Computed values

* cyclo-CH₂CH₂CHCHCH₂CHCHCH ethylcyclopentadienyl Ir species adsorbed on Ir(100): rev-vdW-DF2 (remark: this method missed its lab check; an adsorbate's ring lies on the surface, and has nearly left its metal) formation energy, ΔE_form, using solid Ir, CH₄ gas and H₂ gas as references 11.09 eV